Calculations on the reaction N-H* + Si2Cl6 → N-SiCl3* + SiHCl3 on non-crystalline Si₃N₄ with 4.3 surface NH₂ and 4.3 surface NH per square nanometer (1.16 nm² supercell) with r²SCAN+rVV10 (remark: not checked against measurements; its edge-sharing tetrahedra may be unusually reactive; one patch of a glass that a learned potential made; the slab has a lower form) yield a reaction energy with the products still adsorbed, referenced to the separated reactants of -1.55 eV, a reaction energy between isolated reactants and isolated products of -1.11 eV and an E_des of the gaseous product of 0.45 eV. Calculations on the reaction Ru(EtCp)(dmpd)* + O* → Ru(CH3C(CH)CHC(CH2)CH3)(EtCp)* + OH* on Ru(10-15) (dmpd: 2,4-dimethylpentadienyl) with RPBE//rev-vdW-DF2 (remark: this method puts whole depositions too far uphill) yield a ΔE of reaction with adsorbates at infinite separation of -0.71 eV. With HSE06-D3(BJ)//r²SCAN+rVV10, we obtain for the reaction O-Hf(C5H5)(NMe2)2* + O → O-Hf(C5H5)(NMe2)(NMeCH2)* + OH (hydrogen abstraction by a radical; following O-H* + HfCp(NMe2)3 → O-Hf(C5H5)(NMe2)2* + HNMe2; the grafted Hf is bonded to one O of the surface) on α-cristobalite SiO2(101) with 4.9 single silanols per nm² (1.63 nm² cell) (remark: not checked against measurements) an energy of the separated products relative to the separated reactants of -0.51 eV and a reaction energy at the most stable site found, from separated reactants to separated products of -0.57 eV. With optB88-vdW//rev-vdW-DF2, we obtain for the reaction MoO(NH3)Cl4* → MoO(NH3)Cl3* + Cl* on Mo/N-terminated β-Mo2N(001) (remark: this method puts whole depositions too far uphill) a ΔE of reaction with adsorbates at infinite separation of -2.21 eV. With r²SCAN+rVV10//rev-vdW-DF2, we obtain for the elementary step CHCHCHCHCCHC* + O* → CCHCHCHCCHC* + OH* on Ir(111) (remark: not checked against measurements) a ΔE of reaction with adsorbates at infinite separation of 0.04 eV. Calculations on the reaction ring-C6* → chain-C6* on Si-terminated MnP-type RhSi(011) (axes b < a < c) (chain-C6: a chain of bare carbon atoms, ring-C6: a ring of bare carbon atoms) with optB88-vdW//rev-vdW-DF2 (remark: not checked against measurements) yield a ΔE of reaction with adsorbates at infinite separation of -0.79 eV. Calculations on the bond scission of adsorbed MoO₂Br that gives MoO₂* and Br* on molybdenum (110) with r²SCAN+rVV10//rev-vdW-DF2 (remark: this method puts whole depositions too far uphill) yield a ΔE of reaction with adsorbates at infinite separation of -0.54 eV. Calculations on bond scission in SiH₃Cl* yielding SiH₃* + Cl* on hexagonal MoSi₂(101̄1) terminated by Si atoms with optB88-vdW//rev-vdW-DF2 (remark: not checked against measurements) yield a ΔE of reaction with adsorbates at infinite separation of -0.88 eV. Calculations on the bond scission of adsorbed CHOH that gives COH* and H* on copper (111) with r²SCAN+rVV10//rev-vdW-DF2 (remark: not checked against measurements) yield a ΔE of reaction with adsorbates at infinite separation of -0.03 eV. Calculations on the etch step (*Si)2(*SiF)GeF → the surface without it + GeF2(g) (GeF2 leaving, with its neighbour's F; Ge in place of the reacting Si atom) on Si(100)(2×1)-F, one F atop each dimer atom (1.18 nm² surface cell) with rev-vdW-DF2//r²SCAN+rVV10 (remark: not checked against measurements; for the first to leave a perfect terrace) yield a reaction energy with the products still adsorbed of 3.34 eV. With RPBE//r²SCAN+rVV10, we obtain for the etch step *WOCl + *Cl → WOCl2(g) (the W is an adatom, and takes Cl from the terrace) on W(110) with 5.3 Cl per nm² on its terrace (1.13 nm² cell) (remark: not checked against measurements) a reaction energy with the products still adsorbed of 0.46 eV and an energy change to the adsorbed product in its lowest-energy binding mode found of 0.04 eV. With r²SCAN+rVV10, we obtain for the reaction O-H* + MoO2Cl2 → O-MoO2Cl* + HCl at a full inhibitor layer of butyltrihydroxysilane (bound by Si(nBu)(OH)3 + OH* → SiC4H11O3* + H2O; 3.6 per nm²), less one molecule per cell, on amorphous Al₂O₃ with 7.2×10¹⁴ OH/cm² (1.11 nm² supercell) (remark: not checked against measurements; one patch of a glass that a learned potential made; the separated products may be too high; the slab has a lower form) a reaction energy between isolated reactants and isolated products of -0.44 eV.